DFT results

| crystal | symmetry | theory | result |
|---|---|---|---|
| trigonal RbHgScF<sub>6</sub> | P312 | HSE06 | computed direct gap E<sub>g</sub>^dir 5.41 eV; computed electronic band gap E<sub>g</sub> with SOC included 5.26 eV; computed SOC-corrected minimum direct gap 5.28 eV |
| cubic Ac<sub>2</sub>Zr<sub>2</sub>O<sub>7</sub> | Fd-3m | r2SCAN | computed direct gap E<sub>g</sub>^dir 4.75 eV; computed electronic band gap E<sub>g</sub> with SOC included 4.63 eV |
| Cs2TiIBr5 | I4mm | HSE06 | computed direct gap E<sub>g</sub>^dir 2.21 eV; computed electronic band gap E<sub>g</sub> with SOC included 1.90 eV; computed SOC-corrected minimum direct gap 1.96 eV |
| tetragonal Cs<sub>4</sub>Hg<sub>3</sub>F<sub>10</sub> | I4/mmm | HSE06 | computed direct gap E<sub>g</sub>^dir 4.49 eV; computed electronic band gap E<sub>g</sub> with SOC included 2.69 eV; computed SOC-corrected minimum direct gap 4.37 eV |
| monoclinic CuInF<sub>6</sub> | C2/m | HSE06 | computed direct gap E<sub>g</sub>^dir 4.00 eV |
| orthorhombic RbTi<sub>3</sub>NbO<sub>9</sub> | Pmn2<sub>1</sub> | HSE06 | computed direct gap E<sub>g</sub>^dir 4.38 eV; computed electronic band gap E<sub>g</sub> with SOC included 4.09 eV |
| trigonal KMgIrCl<sub>6</sub> | P-31c | HSE06 | computed direct gap E<sub>g</sub>^dir 3.92 eV; computed electronic band gap E<sub>g</sub> with SOC included 3.75 eV; computed SOC-corrected minimum direct gap 3.75 eV |
| orthorhombic YAgO<sub>3</sub> | Pbcm | HSE06 | computed direct gap E<sub>g</sub>^dir 2.99 eV; computed electronic band gap E<sub>g</sub> with SOC included 2.99 eV |
| monoclinic KCmSiSe<sub>4</sub> | P2<sub>1</sub> | HSE06 | computed direct gap E<sub>g</sub>^dir 3.09 eV; computed electronic band gap E<sub>g</sub> with SOC included 2.78 eV |
| orthorhombic ordered TlI<sub>0.5</sub>Br<sub>1.5</sub> | Ibam | HSE06 | computed direct gap E<sub>g</sub>^dir 2.51 eV; computed electronic band gap E<sub>g</sub> with SOC included 2.38 eV; computed SOC-corrected minimum direct gap 2.47 eV |
| monoclinic Be<sub>3</sub>(PO<sub>4</sub>)<sub>2</sub>·2H<sub>2</sub>O | C2/c | HSE06 | computed direct gap E<sub>g</sub>^dir 7.91 eV; computed electronic band gap E<sub>g</sub> with SOC included 7.91 eV |
| monoclinic BaAg<sub>2</sub>SiSe<sub>2</sub>S<sub>2</sub> | C2 | HSE06 | computed direct gap E<sub>g</sub>^dir 1.84 eV; computed electronic band gap E<sub>g</sub> with SOC included 1.60 eV |